DFT results

crystal; symmetry; system; method; remark; calculated bandgap [eV]; lab value
Mn2FeAs; F-43m, #216; uniaxial strain ε = -1% along [111]; PBEsol+DMFT; -; 0.00; -
chalcopyrite AgInS2; I-42d, #122; +2.25% equibiaxial strain in (001), other strain components zero; PBE0-1/3; -; 2.75; unstrained AgInS2 (chalcopyrite, I-42d): band gap 1.88 eV (300 K, direct)
Na4Y2ScInS8; C2/m, #12; -; LDA; -; 0.99; -
LiCa2RuO6; I4/m; +1.6% uniaxial strain along [110]; HSE06; doubtful: the cells may differ in a second way, such as a distortion that only some of them made, so their differences needn't come from the stated change; 0.63; -
C4H10O; P1, #1; under 6 GPa pressure; vdW-DF3-opt1; -; 6.27; -
C4H4Br2HgN2; C2/c; -; r²SCAN+D3(BJ); -; 2.23; -
TiNb3S8; P-3m1, #164; -3% equibiaxial strain in (0001), other strain components zero; optB88-vdW; -; 0.00; -
Zn7Se6Te; R3m, #160; -; mBEEF; -; 1.06; -